Al₂SiSe (I4̄2d, no. 122) was studied in DFT (LDA) (remark: doubtful: it includes the strain energy of another functional's geometry), where its formation energy equals -0.28 eV per atom.
Ca₈BiAs₃O₂ (Amm2, no. 38) was studied in DFT-r2SCAN, where its formation energy equals -1.89 eV per atom.
Within DFT-HSE06, CoNi₄Ag₃ (Cmmm, no. 65) (remark: doubtful: it includes the strain energy of another functional's geometry) is found to have a formation energy of 0.17 eV per atom.
In₅Ga₃Se₈ (Pm, no. 6) was studied in rVV10, where its formation energy equals -0.49 eV per atom.
A neutral Te-on-S antisite (site 2 of 3) in Mo2S3Te (P-3m1) (36-atom cell) was studied in r2SCAN+D3(BJ), where its mean outward shift of the defect site's first shell of neighbours equals 0.119 Å and its largest shift of a host atom equals 0.145 Å.
Within rev-vdW-DF2, the (100) surface of Rb4KF5 (I4/m) (8.8 Å film) is found to have a computed smallest direct gap of 4.326 eV.
Sr₂CaAl₉ (R3̄m, no. 166) was studied in BLYP, where its density of states within about 0.4 eV of the Fermi level equals 0.410 states/eV per atom.
Ta2NbWRu2 (Cmmm) was studied in PET-OMAD-S (machine-learned potential), where its volume equals 15.8 Å³ per atom.